## clean Si(001)-2×1, reaction NH3(g) → NH2* + H* (dissociative adsorption; NH2 goes to the Si atom and H to the Ge atom) at neighbouring atoms of two dimers in one row (bare Si and bare Ge), 2.36 nm² cell
r2SCAN+rVV10 results
remark: a state with two lone dangling bonds may have a lower, spin-polarized form
d(N-Si) of the new bond, product: 1.73 Å
d(H-Ge) of the new bond, product: 1.53 Å

## clean Si(001)-(2×1), reaction NH3(g) → NH2* + H* (dissociative adsorption) at neighbouring atoms of two dimers in one row (bare Si and bare Si), 2.36 nm² cell
r2SCAN+rVV10 results
remark: the path was followed in a higher electronic state
d(N-Si) of the new bond, product: 1.72 Å
d(H-Si) of the new bond, product: 1.49 Å